DFT results

clean W(110), reaction Hf(NMe2)4 → Hf(NMe2)3* + NMe2* (Hf(NMe2)4 = tetrakis(dimethylamido)hafnium) at a full inhibitor layer of methanesulfonic acid (bound by MeSO3H → CH3SO3* + ½ H2; 6.1 per nm²), 1.48 nm² cell, gas at 10 Pa by transition-state theory on r²SCAN+rVV10 (remark: not checked against measurements; an inhibitor lifts off the surface, over an unknown barrier; from a constrained structure, not a true saddle; includes a rearrangement of the surface; the final products' energy is unknown; the inhibitors move aside, over an unknown barrier; with estimated vibrations) -> log10 of the net rate per site in s⁻¹ at 150 °C, ignoring competing reactions -44.1, log10 of the net rate per site in s⁻¹ at 250 °C, ignoring competing reactions -37.0, log10 of the net rate per site in s⁻¹ at 350 °C, ignoring competing reactions -32.2
alpha-quartz SiO2 (P3221), Fe_Si, net spin 4 μB at charge 0 and 5 μB at charge -1, in a metastable form at charge -1 by DFT-r2SCAN (remark: such barriers missed their lab check, and real ones can be far lower) -> classical barrier for electron capture at charge state 0 (configuration-coordinate diagram) 1.91 eV, activation barrier for capture of an electron at charge 0, Marcus model 2.34 eV, Marcus barrier for hole capture in charge state -1 0.18 eV
electron-induced ion-pair dissociation of gaseous CF3OCF3 into CF3⁺ and CF3O⁻, parent molecule: bis(trifluoromethyl) ether by ωB97M-V//ωB97X-D3(BJ) (remark: not checked against measurements) -> thermochemical reaction threshold ΔE(0 K) 9.04 eV
amorphous TiO2 surface with an OH density of 4.1 nm⁻², reaction HfCp(NMe2)3 → Hf(C5H5)(NMe2)2* + NMe2* (HfCp(NMe2)3 = (cyclopentadienyl)tris(dimethylamido)hafnium), 1.46 nm² cell by r²SCAN+rVV10 (remark: this method missed its lab check on barriers; a higher saddle may lie on the way; one patch of a glass that a learned potential made) -> apparent activation energy relative to the separated reactants -1.71 eV
reaction cyclo[CH(SiCl)CHCHCHCH]* → (Cp)* + SiCl* on Si-terminated ZrSi2(021) (axes c < a < b) by RPBE//rev-vdW-DF2 (remark: not checked against measurements) -> reaction energy for separately adsorbed reactants and products -0.69 eV
beta-Si3N4 (P63/m), Mg on Si's site, charge 0, spin 1, about Cs symmetry, nucleus: Si with 4 N at 1.72 to 1.73 Å, 4.12 Å from the atom with the most spin, mean of 3 alike by PBEsol on HSE06 geometries -> spin-up minus spin-down electron count in the atom's Voronoi cell 0.003 electrons
Cl-terminated Si(100)-(2×1) (one Cl per dimer atom), N atom (in C8H24N4Zr; bonded to 2 C and Zr, and to Si of the surface) of reacted Zr(NMe2)4 (split into C6H18ClN3Zr (with Cl from the slab, with no bond to the surface) and C2H6N (on Si)), coverage 0.85 per nm² by r²SCAN ΔSCF on r²SCAN+rVV10 geometries (remark: not checked against measurements; other products may be lower) -> N 1s binding energy shift with respect to N bound to 2 C and one Zr in gas-phase TDMAZr 1.18 eV, N 1s core-level shift in the initial-state approximation, referenced to N with 2 C and one Zr as bonded neighbors in gaseous Zr[N(CH3)2]4 2.73 eV, final-state (screening) part of the N 1s shift (relative to N bonded to 2 C and Zr in gaseous Zr(NMe2)4) -1.55 eV
amorphous InGaZnO4 surface with an OH density of 6.9 nm⁻², reaction O-H* + ZnEt2 → O-ZnEt* + C2H6 (first ligand exchange), 1.16 nm² cell by r²SCAN+rVV10 (remark: one patch of a glass that a learned potential made) -> net Bader charge of the reacting H atom at the saddle point 0.42 e, net Bader charge of the reacting Zn atom at the saddle point 1.00 e, net Bader charge of the reacting C atom at the saddle point -0.37 e
the gas-phase abstraction MoH2Cp2 + NH2 → MoHCp2 + NH3 by ωB97M-V//ωB97X-D3(BJ) (remark: this method missed its lab check on transition metals' reaction enthalpies) -> ΔH_r(T = 298 K) -170.4 kJ mol⁻¹, Gibbs free energy of the products relative to the reactants at 100 °C and 1 bar -173.3 kJ mol⁻¹, Gibbs free energy of the products relative to the reactants at 200 °C and 1 bar -173.6 kJ mol⁻¹, Gibbs free energy of the products relative to the reactants at 300 °C and 1 bar -173.9 kJ mol⁻¹, Gibbs free energy of the products relative to the reactants at 400 °C and 1 bar -174.0 kJ mol⁻¹
polar o-HfO2 with 6.25% of the cations replaced by Y and 1.56% of the O sites left vacant as compensation, (111) film at +2% biaxial strain, one quasi-random Hf30Y2O63 cell by r²SCAN+rVV10 -> cell volume normalized per cation site 34.24 Å3, average anion off-centring along the polar direction, relative to the fluorite sites 0.249 Å, mean in-plane stress (tensile positive) 6.6 GPa
zinc tin oxide (Zn2SnO4) (P4122), Pb_Zn, on the 4c site with 4 O neighbours at a mean 1.99 Å by DFT-r2SCAN -> d_min(Pb–O), q = +2 2.06 Å, off-center displacement of Pb (charge state +2) 0.02 Å, d_min(Pb–O), q = +1 2.15 Å, off-center displacement of Pb (charge state +1) 0.03 Å, d_min(Pb–O), q = 0 2.24 Å, off-center displacement of Pb (charge state 0) 0.03 Å
the reaction Al(Me-amd)(CH3)* → Al(CH3)* + Me-amd* on Al/Sc-terminated Al3Sc(111), Me-amd: N,N'-dimethylacetamidinate by RPBE//rev-vdW-DF2 (remark: DFT didn't follow the whole path) -> transition-state energy relative to the adsorbed reactant 0.49 eV
surface reaction NH3* + O* → NH2* + OH* on the Si-terminated TaSi2(10-12) surface by harmonic transition-state theory on optB88-vdW//rev-vdW-DF2 (remark: the same calculation in rev-vdW-DF2 missed its lab check on barriers; the barrier may be too low, as DFT didn't follow the whole path) -> log10 of the site-normalized backward rate constant in s⁻¹ at unit coverages, 300 °C 7.1
reaction SrI2(g) + e⁻ → SrI⁺(g) + I(g) + 2e⁻ by CCSD(T)//ωB97X-D3(BJ) (remark: not checked against measurements) -> thermochemical reaction threshold ΔE(0 K) 9.24 eV
bare Mo(110) vs. a-SiO2 (4.1 OH/nm²), initial uptake of (diisopropylamino)silane after the inhibitor aniline (100 Pa; a full layer wherever it stays), precursor at 10 Pa by transition-state theory on rev-vdW-DF2//r²SCAN+rVV10 (no better than guessing on published processes) (remark: this method missed its lab check on sticking probabilities; first steps on ideal surfaces, not a film's selectivity; one patch of a glass that a learned potential made; the limits are for a further step that takes 1 s or no time; the reference surface relaxed to a lower form; the slab has a lower form; this approach missed its lab check on selectivity; uptake on Mo(110) is rough) -> log10 uptake-rate ratio, Mo(110) over SiO2, at 150 °C (lower bound) -21.1, log10 uptake-rate ratio, Mo(110) over SiO2, at 250 °C (lower bound) -17.3, log10 uptake-rate ratio, Mo(110) over SiO2, at 350 °C (lower bound) -14.3, maximum log10 ratio of uptake rates, Mo(110) over SiO2, at 150 °C (upper bound) -16.4, maximum log10 ratio of uptake rates, Mo(110) over SiO2, at 250 °C (upper bound) -13.5, maximum log10 ratio of uptake rates, Mo(110) over SiO2, at 350 °C (upper bound) -11.1
a 5-atom Au cluster on Ru(0001), lowest form found, unreacted with the surface by r²SCAN+rVV10 (remark: this method missed its lab check; a larger cell may hold a lower, longer shape) -> E_f/atom, referenced to the bulk metal -0.09 eV, mean adsorption energy per atom relative to free atoms (positive = exothermic) 3.91 eV, dissociation energy into adsorbed 3-atom and 2-atom clusters 0.32 eV